Formula & Space group & Functional & Shear modulus [GPa] & Young's modulus [GPa] & Poisson ratio & Density [g/cm³] & Hydrostatic bulk modulus [GPa] & Universal anisotropy index \\
\hline
NbCrP & Pnma & r2SCAN meta-GGA & 133 & 330 & 0.24 & 7.14 & 213 & 0.19 \\
Nd2SiO5 & P21/c & r2SCAN meta-GGA & 53.2 & 138 & 0.30 & 5.95 & 97.7 & 2.7 \\
BaAgInSe$_{3}$ & P2$_{1}$/m & r²SCAN+rVV10 & 20.6 & 53.3 & 0.29 & 6.21 & 40.1 & 0.91 \\
YCu$_{4}$Al$_{8}$Si & I4/mmm & r2SCAN meta-GGA & 70.4 & 174 & 0.23 & 4.30 & 108 & 0.06 \\